{"compound": "Ti3HfSb2", "space_group": "Pmc21, #26", "method": "DFT (r2SCAN)", "zz component of the Hf electric-field-gradient tensor in its principal axis system [×10²¹ V/m²]": 8.71, "EFG asymmetry (Hf)": 0.74, "Hf quadrupolar coupling magnitude [MHz]": 710, "highest pure quadrupole resonance frequency of hafnium [MHz]": 143}
{"compound": "Ag2Mg3Sc3", "space_group": "Pmmm, #47", "method": "DFT (r2SCAN)", "zz component of the Ag electric-field-gradient tensor in its principal axis system [×10²¹ V/m²]": 4.59, "EFG asymmetry (Ag)": 0.74}
{"compound": "Zn5Pd2Sr", "space_group": "Immm, #71", "method": "DFT (r2SCAN)", "zz component of the Sr electric-field-gradient tensor in its principal axis system [×10²¹ V/m²]": 5.65, "EFG asymmetry (Sr)": 0.36, "Sr quadrupolar coupling magnitude [MHz]": 41.7, "highest pure quadrupole resonance frequency of strontium [MHz]": 6.87, "zz component of the Pd electric-field-gradient tensor in its principal axis system [×10²¹ V/m²]": 2.05, "EFG asymmetry (Pd)": 0.32}
{"compound": "HgKCsO2", "space_group": "I4mm, #107", "method": "DFT (r2SCAN)", "zz component of the Cs electric-field-gradient tensor in its principal axis system [×10²¹ V/m²]": 11.5, "EFG asymmetry (Cs)": 0.00, "Cs quadrupolar coupling magnitude [MHz]": 0.951, "highest pure quadrupole resonance frequency of cesium [MHz]": 0.204, "zz component of the K electric-field-gradient tensor in its principal axis system [×10²¹ V/m²]": 1.46, "EFG asymmetry (K)": 0.00}
{"compound": "V4Co2Si5", "space_group": "Ibam", "method": "DFT (r2SCAN)", "zz component of the Co electric-field-gradient tensor in its principal axis system [×10²¹ V/m²]": -4.21, "EFG asymmetry (Co)": 0.09, "Co quadrupolar coupling magnitude [MHz]": 42.7, "highest pure quadrupole resonance frequency of cobalt [MHz]": 9.15}
{"compound": "WLaN3", "space_group": "Pmc21, #26", "method": "DFT (r2SCAN)", "zz component of the La electric-field-gradient tensor in its principal axis system [×10²¹ V/m²]": 10.9, "EFG asymmetry (La)": 0.03, "La quadrupolar coupling magnitude [MHz]": 54.2, "highest pure quadrupole resonance frequency of lanthanum [MHz]": 11.6, "zz component of the W electric-field-gradient tensor in its principal axis system [×10²¹ V/m²]": 13.5, "EFG asymmetry (W)": 0.44}
{"compound": "Rh5Sc2SiB2", "space_group": "P4/mbm, #127", "method": "DFT (r2SCAN)", "zz component of the Sc electric-field-gradient tensor in its principal axis system [×10²¹ V/m²]": -2.25, "EFG asymmetry (Sc)": 0.20, "Sc quadrupolar coupling magnitude [MHz]": 12.0, "highest pure quadrupole resonance frequency of scandium [MHz]": 2.56, "zz component of the Si electric-field-gradient tensor in its principal axis system [×10²¹ V/m²]": 2.47, "EFG asymmetry (Si)": 0.00}
{"compound": "La5B2O2N4", "space_group": "C2/m, #12", "method": "DFT (r2SCAN)", "zz component of the B electric-field-gradient tensor in its principal axis system [×10²¹ V/m²]": 1.73, "EFG asymmetry (B)": 0.27, "B quadrupolar coupling magnitude [MHz]": 1.69, "highest pure quadrupole resonance frequency of boron [MHz]": 0.858, "zz component of the O electric-field-gradient tensor in its principal axis system [×10²¹ V/m²]": -1.02, "EFG asymmetry (O)": 0.61}
{"compound": "InCu4", "space_group": "I4/m, #87", "method": "DFT (r2SCAN)", "zz component of the Cu electric-field-gradient tensor in its principal axis system [×10²¹ V/m²]": 1.25, "EFG asymmetry (Cu)": 0.81, "Cu quadrupolar coupling magnitude [MHz]": 6.66, "highest pure quadrupole resonance frequency of copper [MHz]": 3.68, "zz component of the In electric-field-gradient tensor in its principal axis system [×10²¹ V/m²]": 1.82, "EFG asymmetry (In)": 0.00}
{"compound": "TcAl6", "space_group": "Cmcm", "method": "DFT (r2SCAN)", "zz component of the Tc electric-field-gradient tensor in its principal axis system [×10²¹ V/m²]": -0.91, "EFG asymmetry (Tc)": 0.27, "Tc quadrupolar coupling magnitude [MHz]": 2.85, "highest pure quadrupole resonance frequency of technetium [MHz]": 0.472}
{"compound": "Th4EuAs5", "space_group": "C2/m, #12", "method": "r²SCAN+rVV10", "zz component of the Eu electric-field-gradient tensor in its principal axis system [×10²¹ V/m²]": -0.48, "EFG asymmetry (Eu)": 0.07, "Eu quadrupolar coupling magnitude [MHz]": 10.4, "highest pure quadrupole resonance frequency of europium [MHz]": 3.12}
{"compound": "In2Ti6Si", "space_group": "P-62m, #189", "method": "DFT (r2SCAN)", "zz component of the In electric-field-gradient tensor in its principal axis system [×10²¹ V/m²]": 18.2, "EFG asymmetry (In)": 0.06, "In quadrupolar coupling magnitude [MHz]": 340, "highest pure quadrupole resonance frequency of indium [MHz]": 56.6, "zz component of the Si electric-field-gradient tensor in its principal axis system [×10²¹ V/m²]": 0.05, "EFG asymmetry (Si)": 0.20}
{"compound": "Nb9Co2S6", "space_group": "P-62m, #189", "method": "DFT (r2SCAN)", "zz component of the Co electric-field-gradient tensor in its principal axis system [×10²¹ V/m²]": 2.05, "EFG asymmetry (Co)": 0.39, "Co quadrupolar coupling magnitude [MHz]": 20.8, "highest pure quadrupole resonance frequency of cobalt [MHz]": 4.38}
{"compound": "CuNb4C2S", "space_group": "P-6m2, #187", "method": "DFT (r2SCAN)", "zz component of the S electric-field-gradient tensor in its principal axis system [×10²¹ V/m²]": 3.55, "EFG asymmetry (S)": 0.00, "S quadrupolar coupling magnitude [MHz]": 5.95, "highest pure quadrupole resonance frequency of sulfur [MHz]": 2.98}
{"compound": "Ir2YGe2", "space_group": "I4/mmm, #139", "method": "DFT (r2SCAN)", "zz component of the Y electric-field-gradient tensor in its principal axis system [×10²¹ V/m²]": -4.07, "EFG asymmetry (Y)": 0.00, "zz component of the Ge electric-field-gradient tensor in its principal axis system [×10²¹ V/m²]": 2.75, "EFG asymmetry (Ge)": 0.00, "Ge quadrupolar coupling magnitude [MHz]": 13.0, "highest pure quadrupole resonance frequency of germanium [MHz]": 2.17}
{"compound": "Cd3TlO4", "space_group": "Pmn21, #31", "method": "DFT (r2SCAN)", "zz component of the Tl electric-field-gradient tensor in its principal axis system [×10²¹ V/m²]": 2.70, "EFG asymmetry (Tl)": 0.06}
{"compound": "AlAuNb", "space_group": "I4mm, #107", "method": "DFT (r2SCAN)", "zz component of the Nb electric-field-gradient tensor in its principal axis system [×10²¹ V/m²]": 5.16, "EFG asymmetry (Nb)": 0.00, "Nb quadrupolar coupling magnitude [MHz]": 39.9, "highest pure quadrupole resonance frequency of niobium [MHz]": 6.65, "zz component of the Al electric-field-gradient tensor in its principal axis system [×10²¹ V/m²]": -1.04, "EFG asymmetry (Al)": 0.00}
{"compound": "AgPtSbS3", "space_group": "P212121", "method": "DFT (r2SCAN)", "zz component of the Ag electric-field-gradient tensor in its principal axis system [×10²¹ V/m²]": -5.54, "EFG asymmetry (Ag)": 0.79, "zz component of the Sb electric-field-gradient tensor in its principal axis system [×10²¹ V/m²]": -27.6, "EFG asymmetry (Sb)": 0.52, "Sb quadrupolar coupling magnitude [MHz]": 363, "highest pure quadrupole resonance frequency of antimony [MHz]": 104}
{"compound": "Mn2AgS4", "space_group": "Fd-3m, #227", "method": "DFT (r2SCAN)", "zz component of the Ag electric-field-gradient tensor in its principal axis system [×10²¹ V/m²]": 0.00, "zz component of the Mn electric-field-gradient tensor in its principal axis system [×10²¹ V/m²]": -1.13, "EFG asymmetry (Mn)": 0.00, "Mn quadrupolar coupling magnitude [MHz]": 8.99, "highest pure quadrupole resonance frequency of manganese [MHz]": 2.70, "zz component of the S electric-field-gradient tensor in its principal axis system [×10²¹ V/m²]": 0.23}
{"compound": "Sc3ON2", "space_group": "Immm, #71", "method": "DFT (r2SCAN)", "zz component of the O electric-field-gradient tensor in its principal axis system [×10²¹ V/m²]": 0.45, "EFG asymmetry (O)": 0.54, "O quadrupolar coupling magnitude [MHz]": 0.277, "highest pure quadrupole resonance frequency of oxygen [MHz]": 0.079, "zz component of the N electric-field-gradient tensor in its principal axis system [×10²¹ V/m²]": -0.25, "EFG asymmetry (N)": 0.82}
{"compound": "K2VBr2F4", "space_group": "Fmmm", "method": "r²SCAN+U", "zz component of the F electric-field-gradient tensor in its principal axis system [×10²¹ V/m²]": 6.47, "EFG asymmetry (F)": 0.09}
{"compound": "CuPt5Nb", "space_group": "P4/mmm, #123", "method": "DFT (r2SCAN)", "zz component of the Nb electric-field-gradient tensor in its principal axis system [×10²¹ V/m²]": -2.94, "EFG asymmetry (Nb)": 0.00, "Nb quadrupolar coupling magnitude [MHz]": 22.7, "highest pure quadrupole resonance frequency of niobium [MHz]": 3.79, "zz component of the Cu electric-field-gradient tensor in its principal axis system [×10²¹ V/m²]": 0.92, "EFG asymmetry (Cu)": 0.00}
{"compound": "Np2O2Cl4F", "space_group": "C2/m, #12", "method": "r²SCAN+U", "zz component of the F electric-field-gradient tensor in its principal axis system [×10²¹ V/m²]": 7.65, "EFG asymmetry (F)": 0.03}
{"compound": "ZrSi2", "space_group": "P6222, #180", "method": "DFT (r2SCAN)", "zz component of the Zr electric-field-gradient tensor in its principal axis system [×10²¹ V/m²]": 2.57, "EFG asymmetry (Zr)": 0.13, "Zr quadrupolar coupling magnitude [MHz]": 10.9, "highest pure quadrupole resonance frequency of zirconium [MHz]": 3.27, "zz component of the Si electric-field-gradient tensor in its principal axis system [×10²¹ V/m²]": -2.95, "EFG asymmetry (Si)": 0.48}
{"compound": "Nb4Zr9O3", "space_group": "P63/mmc, #194", "method": "DFT (r2SCAN)", "zz component of the O electric-field-gradient tensor in its principal axis system [×10²¹ V/m²]": 1.11, "EFG asymmetry (O)": 0.10, "O quadrupolar coupling magnitude [MHz]": 0.688, "highest pure quadrupole resonance frequency of oxygen [MHz]": 0.206}
{"compound": "PaGaRbCl6", "space_group": "P-31c, #163", "method": "r²SCAN+rVV10", "zz component of the Rb electric-field-gradient tensor in its principal axis system [×10²¹ V/m²]": 2.24, "EFG asymmetry (Rb)": 0.00, "Rb quadrupolar coupling magnitude [MHz]": 7.24, "highest pure quadrupole resonance frequency of rubidium [MHz]": 3.62, "zz component of the Ga electric-field-gradient tensor in its principal axis system [×10²¹ V/m²]": 1.44, "EFG asymmetry (Ga)": 0.00}
{"compound": "CsAsH2", "space_group": "Pmmn, #59", "method": "r²SCAN+rVV10", "zz component of the Cs electric-field-gradient tensor in its principal axis system [×10²¹ V/m²]": 1.73, "EFG asymmetry (Cs)": 0.64, "Cs quadrupolar coupling magnitude [MHz]": 0.143, "highest pure quadrupole resonance frequency of cesium [MHz]": 0.029, "zz component of the As electric-field-gradient tensor in its principal axis system [×10²¹ V/m²]": -32.3, "EFG asymmetry (As)": 0.63}
{"compound": "VCrC", "space_group": "P21/c", "method": "DFT (r2SCAN)", "zz component of the V electric-field-gradient tensor in its principal axis system [×10²¹ V/m²]": -5.43, "EFG asymmetry (V)": 0.79, "V quadrupolar coupling magnitude [MHz]": 6.82, "highest pure quadrupole resonance frequency of vanadium [MHz]": 1.36, "zz component of the Cr electric-field-gradient tensor in its principal axis system [×10²¹ V/m²]": -3.04, "EFG asymmetry (Cr)": 0.49}
{"compound": "VCdO3Cl", "space_group": "Pnma, #62", "method": "DFT (r2SCAN)", "zz component of the Cd electric-field-gradient tensor in its principal axis system [×10²¹ V/m²]": -2.22, "EFG asymmetry (Cd)": 0.79, "zz component of the V electric-field-gradient tensor in its principal axis system [×10²¹ V/m²]": 2.92, "EFG asymmetry (V)": 0.49, "V quadrupolar coupling magnitude [MHz]": 3.68, "highest pure quadrupole resonance frequency of vanadium [MHz]": 0.768}
{"compound": "Sn4SiS6", "space_group": "Cc", "method": "r²SCAN+rVV10", "zz component of the Si electric-field-gradient tensor in its principal axis system [×10²¹ V/m²]": -1.76, "EFG asymmetry (Si)": 0.19}
{"compound": "CdNi4Zr", "space_group": "F-43m, #216", "method": "DFT (r2SCAN)", "zz component of the Zr electric-field-gradient tensor in its principal axis system [×10²¹ V/m²]": 0.00, "zz component of the Ni electric-field-gradient tensor in its principal axis system [×10²¹ V/m²]": -3.70, "EFG asymmetry (Ni)": 0.00, "Ni quadrupolar coupling magnitude [MHz]": 14.5, "highest pure quadrupole resonance frequency of nickel [MHz]": 7.25, "zz component of the Cd electric-field-gradient tensor in its principal axis system [×10²¹ V/m²]": 0.00}
{"compound": "Zn9LaSr2", "space_group": "R-3m, #166", "method": "DFT (r2SCAN)", "zz component of the Sr electric-field-gradient tensor in its principal axis system [×10²¹ V/m²]": -1.12, "EFG asymmetry (Sr)": 0.00, "Sr quadrupolar coupling magnitude [MHz]": 8.27, "highest pure quadrupole resonance frequency of strontium [MHz]": 1.38, "zz component of the La electric-field-gradient tensor in its principal axis system [×10²¹ V/m²]": 7.80, "EFG asymmetry (La)": 0.00}